When SbAsN6 in R3 is calculated with PET-OMAD-S (machine-learned potential), the formation energy is 0.93 eV per atom.
We ran LDA on Zn4S3Se in R3m (remark: doubtful: it includes the strain energy of another functional's geometry) and found that its formation energy is -0.79 eV per atom.
We ran PET-OMat-S (machine-learned potential) on AgCuZn4 in C2/m and found that its formation energy is -0.03 eV per atom.
When BBr2MgNaO3Zn in R3 is calculated with PBEsol, the formation energy is -2.00 eV per atom.